Calculated properties

ZnHPO₄·H₂O (space group P1, no. 1), (001) surface
functional: r²SCAN+rVV10
surface energy: 0.3 J m⁻²

LaGeH (space group Cmcm), (001) surface
functional: DFT (r2SCAN)
vacuum work function: 3.1 eV